Computed values

We ran r²SCAN on a Pb-for-Bi substitution (Pb(Bi)) in LuBi₂O₄At [P4/mmm, tetragonal] (substitution level 1/8) and found that its substitutional energy is 0.42 eV. We ran TM on an Ag-for-Sc substitution (Ag(Sc)) in Sc₂C [P-3m1, trigonal] (substitution level 1/18) (remark: doubtful: it includes the strain energy of another functional's geometry) and found that its substitutional energy is 1.84 eV.